HSE06 gives theta-alumina (temperature: 300) a lattice thermal conductivity in its best direction at 300 K by the Boltzmann equation in HSE06 of 48.72 W/(m K), a mean lattice thermal conductivity with one isotope of each element at 300 K by the Boltzmann equation in HSE06 of 36.95 W/(m K), a share of the heat-carrying phonons' scattering that is by four-phonon collisions at 300 K by the Boltzmann equation in HSE06 of 3.4 %, a free path beyond which half of the heat is carried at 300 K by the Boltzmann equation in HSE06 of 51.2 nm, a lattice thermal conductivity along a at 300 K by the Boltzmann equation in HSE06 of 27.49 W/(m K) and a lattice thermal conductivity along b at 300 K by the Boltzmann equation in HSE06 of 48.72 W/(m K). As measured, Al2O3 (corundum, R-3c) has a thermal conductivity of 0.3 W/(cm K) (in the basal plane, 298 K).
HSE06 gives BaSiN2 (space group Cmce) a lattice thermal conductivity in its best direction at 300 K by the Boltzmann equation in HSE06 of 8.75 W/(m K).
HSE06 predicts that Cu2Se2SnTe2Zn (space group C2) has a lattice thermal conductivity in its best direction at 300 K by the Boltzmann equation in HSE06 of 5.62 W/(m K).
HSE06 predicts that BaGe2P2 (space group P4_2mc) has a lattice thermal conductivity in its best direction at 300 K by the Boltzmann equation in HSE06 of 2.19 W/(m K).
HSE06 predicts that BiLuS3 (space group R3c) (temperature: 300) has a lattice thermal conductivity in its best direction at 300 K by the Boltzmann equation in HSE06 of 2.17 W/(m K), a mean lattice thermal conductivity with one isotope of each element at 300 K by the Boltzmann equation in HSE06 of 1.95 W/(m K), a share of the heat-carrying phonons' scattering that is by four-phonon collisions at 300 K by the Boltzmann equation in HSE06 of 12.3 %, a free path beyond which half of the heat is carried at 300 K by the Boltzmann equation in HSE06 of 22.0 nm, a lattice thermal conductivity along a at 300 K by the Boltzmann equation in HSE06 of 1.84 W/(m K) and a lattice thermal conductivity along b at 300 K by the Boltzmann equation in HSE06 of 1.84 W/(m K).
HSE06 predicts that BeLi2S4Si (space group Pc) (temperature: 300) has a lattice thermal conductivity in its best direction at 300 K by the Boltzmann equation in HSE06 of 13.83 W/(m K), a mean lattice thermal conductivity with one isotope of each element at 300 K by the Boltzmann equation in HSE06 of 13.53 W/(m K), a share of the heat-carrying phonons' scattering that is by four-phonon collisions at 300 K by the Boltzmann equation in HSE06 of 8.1 %, a free path beyond which half of the heat is carried at 300 K by the Boltzmann equation in HSE06 of 134.4 nm, a lattice thermal conductivity along a at 300 K by the Boltzmann equation in HSE06 of 13.26 W/(m K) and a lattice thermal conductivity along b at 300 K by the Boltzmann equation in HSE06 of 13.01 W/(m K).
HSE06 gives CuAu-ordered Ga0.5Al0.5As (space group P-4m2) a lattice thermal conductivity in its best direction at 300 K by the Boltzmann equation in HSE06 of 44.98 W/(m K).
HSE06 predicts that PbFCl-type lanthanum fluorosulfide has a lattice thermal conductivity in its best direction at 300 K by the Boltzmann equation in HSE06 of 4.18 W/(m K).
HSE06 gives AsBeLi (space group P4/nmm) (temperature: 300) a lattice thermal conductivity in its best direction at 300 K by the Boltzmann equation in HSE06 of 10.65 W/(m K), a mean lattice thermal conductivity with one isotope of each element at 300 K by the Boltzmann equation in HSE06 of 8.83 W/(m K), a share of the heat-carrying phonons' scattering that is by four-phonon collisions at 300 K by the Boltzmann equation in HSE06 of 9.2 %, a free path beyond which half of the heat is carried at 300 K by the Boltzmann equation in HSE06 of 18.9 nm, a lattice thermal conductivity along a at 300 K by the Boltzmann equation in HSE06 of 10.65 W/(m K) and a lattice thermal conductivity along b at 300 K by the Boltzmann equation in HSE06 of 10.65 W/(m K).
HSE06 predicts that magnesium pyroborate (space group P2_1/c) has a lattice thermal conductivity in its best direction at 300 K by the Boltzmann equation in HSE06 of 8.91 W/(m K).
HSE06 predicts that Cd5OS4 (space group I-4m2) (temperature: 300) has a lattice thermal conductivity in its best direction at 300 K by the Boltzmann equation in HSE06 of 8.73 W/(m K), a mean lattice thermal conductivity with one isotope of each element at 300 K by the Boltzmann equation in HSE06 of 8.11 W/(m K), a share of the heat-carrying phonons' scattering that is by four-phonon collisions at 300 K by the Boltzmann equation in HSE06 of 24.5 %, a free path beyond which half of the heat is carried at 300 K by the Boltzmann equation in HSE06 of 94.9 nm, a lattice thermal conductivity along a at 300 K by the Boltzmann equation in HSE06 of 8.73 W/(m K) and a lattice thermal conductivity along b at 300 K by the Boltzmann equation in HSE06 of 8.73 W/(m K).
HSE06 gives GaInO6Te (space group P321) (temperature: 300) a lattice thermal conductivity in its best direction at 300 K by the Boltzmann equation in HSE06 of 8.93 W/(m K), a mean lattice thermal conductivity with one isotope of each element at 300 K by the Boltzmann equation in HSE06 of 8.78 W/(m K), a share of the heat-carrying phonons' scattering that is by four-phonon collisions at 300 K by the Boltzmann equation in HSE06 of 2.8 %, a free path beyond which half of the heat is carried at 300 K by the Boltzmann equation in HSE06 of 92.2 nm, a lattice thermal conductivity along a at 300 K by the Boltzmann equation in HSE06 of 8.58 W/(m K) and a lattice thermal conductivity along b at 300 K by the Boltzmann equation in HSE06 of 8.58 W/(m K).